Computed values

According to HSE06 on r2SCAN geometries, an O atom (neighbours Ga at 1.86 Å (which has 4 O), Zn at 2.01 Å (3 O), Zn at 2.04 Å (4 O), In at 2.56 Å (6 O); 2.45 Å from the defect) at an O vacancy (charge +2; the missing O was bonded to 2 Ga and 2 Zn; nearest metals Zn at 2.1 Å, Ga at 2.3 Å, Ga at 2.4 Å, Zn at 2.4 Å and Ga at 2.9 Å) in low-density non-crystalline InGaZnO4 (mass density 5.53 g/cm³) (remark: such values missed their lab check; a learned potential made the glass) has a ¹⁷O C_Q of 4.88 MHz and a η (EFG) of 0.46.